Simulation summary

We ran r²SCAN+rVV10//rev-vdW-DF2 on CH₃OH* → CH₂OH* + H* on acac-precovered Ru(10-15) (1.8 acac/nm²) (1.69 nm² cell, acac: acetylacetonate) (remark: not checked against measurements) and found that its ΔEr (each adsorbed species calculated separately) is -0.14 eV.